A neutral Sb monovacancy (V_Sb) in GaAl₂AsSb₂ [Cm] (supercell size: 30 atoms, reference: pure elements) was studied in r²SCAN, where its formation enthalpy equals 3.5 eV.
A neutral Ga monovacancy (V_Ga) in AlGaP₂ [P4̄m2] (supercell size: 32 atoms, reference: pure elements) was studied in LDA (remark: doubtful: it includes the strain energy of another functional's geometry), where its formation enthalpy equals 4.9 eV.
The (001) surface of rock salt NaBr (6.0 Å slab) was studied in PBE, where its surface energy per unit area equals 0.1 J/m². Experiment gives it a surface energy of 0.178 J/m² ((001) face, extrapolated to 0 K, cleavage or contact angle).
The (101̄0) surface of Hg₃Zn₂CdS₃Se₃ [P31m] (6.2 Å slab) was studied in r²SCAN, where its conduction band minimum below the vacuum level equals 4.1 eV.
HfZrSi2O8 [I-4m2] was studied in PBEsol, where its theoretical band gap E_g equals 4.8 eV.
Within PBEsol, Mg₂Be₄P₃N [Cm] is found to have an average volume per atom of 13 Å^3/atom.
Within optB86b-vdW, the (111) surface of HfRh₃ [Pm3̄m] (9.1 Å slab) is found to have a work function φ of 4.8 eV.
Within LDA, B6P5N [P31m] is found to have a hole effective mass m_h* harmonically averaged over directions of 0.393 m_0.
Within PBEsol, the (112̄0) surface of Ge₂SiC [R3m] (5.3 Å slab) is found to have a density of states within about 0.2 eV of the Fermi energy of 0.388 states/eV per atom.
Within PBE, the (010) surface of TaNbAsP [Imm2] (3.4 Å slab) (remark: doubtful) is found to have a work function φ of 4.9 eV.
The (010) surface of W₄Ag [Fmmm] (8.9 Å slab) was studied in PBE, where its density of states within about 0.2 eV of the Fermi energy equals 0.790 states/eV per atom.
Within vdW-DF2, a nanosheet of Sn₃SiGeC₃ [P3m1] (number of layers: 2) (remark: doubtful) is found to have a work function φ of 4.0 eV.